DFT results

compound; space group; functional; result
RuGaCa2O6; P21/c, #14; r2SCAN meta-GGA; "magnitude of the Ga quadrupole coupling constant 3.70 MHz; frequency of the uppermost Ga NQR line 1.87 MHz; main component Vzz of the EFG tensor at Ru -0.83 ×10²¹ V/m²; EFG asymmetry parameter η at the Ru site 0.15; magnitude of the Ru quadrupole coupling constant 9.24 MHz; frequency of the uppermost Ru NQR line 2.76 MHz"
PdCaSi; P213, #198; r2SCAN meta-GGA; "magnitude of the Pd quadrupole coupling constant 127 MHz; frequency of the uppermost Pd NQR line 38.2 MHz; main component Vzz of the EFG tensor at Si 3.03 ×10²¹ V/m²; EFG asymmetry parameter η at the Si site 0.00"
Nb3TiO6; R-3, #148; r²SCAN+U; "magnitude of the Nb quadrupole coupling constant 52.4 MHz; frequency of the uppermost Nb NQR line 8.10 MHz"
NbMnBa2O6; Pnma, #62; r²SCAN+U; "magnitude of the Mn quadrupole coupling constant 21.8 MHz; frequency of the uppermost Mn NQR line 6.44 MHz; main component Vzz of the EFG tensor at Nb -3.57 ×10²¹ V/m²; EFG asymmetry parameter η at the Nb site 0.41; magnitude of the Nb quadrupole coupling constant 27.6 MHz; frequency of the uppermost Nb NQR line 4.54 MHz"
La2Ni4Zn5; Fmmm; r2SCAN meta-GGA; "magnitude of the Ni quadrupole coupling constant 5.72 MHz; frequency of the uppermost Ni NQR line 2.97 MHz"
C20H30Cl2MnN8O4; P-1, #2; r²SCAN+rVV10; "magnitude of the Cl quadrupole coupling constant 7.71 MHz; frequency of the uppermost Cl NQR line 4.19 MHz"
H6O2HfF6; C2/c, #15; r²SCAN+rVV10; "magnitude of the O quadrupole coupling constant 8.44 MHz; frequency of the uppermost O NQR line 2.53 MHz"
Ga4Ag3MgCa2; P-4m2, #115; r2SCAN meta-GGA; "magnitude of the Mg quadrupole coupling constant 2.85 MHz; frequency of the uppermost Mg NQR line 0.855 MHz"
nickelaustinite (CaNiAsO5H); -; r²SCAN+U; "magnitude of the Ni quadrupole coupling constant 38.3 MHz; frequency of the uppermost Ni NQR line 19.2 MHz; main component Vzz of the EFG tensor at H 3.62 ×10²¹ V/m²; EFG asymmetry parameter η at the H site 0.01; magnitude of the H quadrupole coupling constant 0.250 MHz; frequency of the uppermost H NQR line 0.188 MHz"
RhCo2V2; P4/mbm, #127; r2SCAN meta-GGA; "magnitude of the Co quadrupole coupling constant 48.5 MHz; frequency of the uppermost Co NQR line 9.80 MHz; main component Vzz of the EFG tensor at Rh 2.09 ×10²¹ V/m²; EFG asymmetry parameter η at the Rh site 0.00"
PbBaCs2Br6; P21/c, #14; r²SCAN+rVV10; "magnitude of the Ba quadrupole coupling constant 11.7 MHz; frequency of the uppermost Ba NQR line 6.22 MHz; main component Vzz of the EFG tensor at Pb 2.75 ×10²¹ V/m²; EFG asymmetry parameter η at the Pb site 0.57"
SrCl2·2H2O; C2/c; r²SCAN+rVV10; "magnitude of the O quadrupole coupling constant 7.90 MHz; frequency of the uppermost O NQR line 2.14 MHz; main component Vzz of the EFG tensor at Cl 0.93 ×10²¹ V/m²; EFG asymmetry parameter η at the Cl site 0.60; magnitude of the Cl quadrupole coupling constant 1.84 MHz; frequency of the uppermost Cl NQR line 0.973 MHz"
NH4AsO2; P21/c; r²SCAN+rVV10; "magnitude of the As quadrupole coupling constant 222 MHz; frequency of the uppermost As NQR line 114 MHz"
CoMgAs; Pnma, #62; r2SCAN meta-GGA; "magnitude of the Co quadrupole coupling constant 43.3 MHz; frequency of the uppermost Co NQR line 8.67 MHz; main component Vzz of the EFG tensor at As 4.23 ×10²¹ V/m²; EFG asymmetry parameter η at the As site 0.58; magnitude of the As quadrupole coupling constant 31.8 MHz; frequency of the uppermost As NQR line 16.8 MHz"
Sn4InIr3Sr2; P-4m2, #115; r2SCAN meta-GGA; "magnitude of the In quadrupole coupling constant 76.9 MHz; frequency of the uppermost In NQR line 12.8 MHz"
AlAg5Pd2; Pbam, #55; r2SCAN meta-GGA; "magnitude of the Al quadrupole coupling constant 9.41 MHz; frequency of the uppermost Al NQR line 2.70 MHz"
SnSc4SiN; Cmcm, #63; r2SCAN meta-GGA; "magnitude of the N quadrupole coupling constant 1.26 MHz; frequency of the uppermost N NQR line 0.944 MHz"
RuAuZn2; P4/mmm; r2SCAN meta-GGA; "magnitude of the Zn quadrupole coupling constant 6.49 MHz; frequency of the uppermost Zn NQR line 1.95 MHz"
Np2CaLiO8; Cm, #8; r²SCAN+U; "magnitude of the Ca quadrupole coupling constant 2.17 MHz; frequency of the uppermost Ca NQR line 0.448 MHz"
EuClF (europium fluorochloride); P4/nmm, #129; r2SCAN meta-GGA; "magnitude of the Cl quadrupole coupling constant 3.22 MHz; frequency of the uppermost Cl NQR line 1.61 MHz; main component Vzz of the EFG tensor at F 0.44 ×10²¹ V/m²; EFG asymmetry parameter η at the F site 0.00"
TiGeO4; Cmmm, #65; r2SCAN meta-GGA; "magnitude of the Ge quadrupole coupling constant 18.2 MHz; frequency of the uppermost Ge NQR line 2.94 MHz"
TaNiRhCu; I-4m2; r2SCAN meta-GGA; "magnitude of the Cu quadrupole coupling constant 17.8 MHz; frequency of the uppermost Cu NQR line 8.92 MHz"
Pd7ZnSb2; I4/mmm; r2SCAN meta-GGA; "magnitude of the Sb quadrupole coupling constant 117 MHz; frequency of the uppermost Sb NQR line 35.0 MHz"
CuCoHf4; P4/mmm, #123; r2SCAN meta-GGA; "magnitude of the Cu quadrupole coupling constant 20.3 MHz; frequency of the uppermost Cu NQR line 10.2 MHz"